DFT results

According to r2SCAN, Ba2AgOsO6 (space group #87) has an enthalpy of formation of -1.87 eV atom⁻¹.
At the PBE level, ErIrSi3 (space group #107) shows an enthalpy of formation of -0.76 eV atom⁻¹.
At the the RPA on formation and cohesion (on PBEsol's orbitals) level, SrAl2Ge2 (space group #164) shows a RPA energy of formation ΔE_f of -0.48 eV atom⁻¹ and a RPA cohesive energy of 3.52 eV atom⁻¹.
According to r²SCAN+rVV10, Li2Te2O5 (space group C2/c) has a K_0 of 40 GPa.